Computed values

| Formula | Method | Remark | Result |
|---|---|---|---|
| elementary step CH3NHCH2* → CH3NHCH* + H* at the Al/Co-terminated (110) surface of CoAl | harmonic transition-state theory on optB88-vdW//rev-vdW-DF2 | the same calculation in rev-vdW-DF2 missed its lab check on barriers | log10 of the rate constant of the forward reaction in s⁻¹ at 200 °C 11.3; log10 of the rate constant of the forward reaction in s⁻¹ at 300 °C 11.6; log10 of the rate constant of the forward reaction in s⁻¹ at 400 °C 11.9; 300 °C reverse rate constant per site at unit coverages, log10(k/s⁻¹) 8.1 |
| SiFI3(ads) → SiI3(ads) + F(ads) on Si-terminated TaSi2(10-12) | harmonic transition-state theory on RPBE//rev-vdW-DF2 | the path may rise further; only an estimate, as no saddle converged; further bonds break past the saddle; the reactant is unbound in this method, so this means little | log10 of the rate constant of the forward reaction in s⁻¹ at 200 °C 7.5; log10 of the rate constant of the forward reaction in s⁻¹ at 300 °C 8.3; log10 of the rate constant of the forward reaction in s⁻¹ at 400 °C 8.9 |